When La₃IrSb in Pnma is calculated with r2SCAN+rVV10, the Sb 5s orbital occupancy per atom is 1.5, the E_F-referenced center of mass of the occupied Sb 5s partial DOS is -9.20 eV, the Sb 5p orbital occupancy per atom is 3.7 and the E_F-referenced center of mass of the occupied Sb 5p partial DOS is -2.41 eV.
When Cs₂LiInF₆ in Fm-3m is calculated with r²SCAN, the NN In–F separation is 2.10 angstrom, the NN Li–F separation is 2.24 angstrom and the NN Cs–F separation is 3.07 angstrom.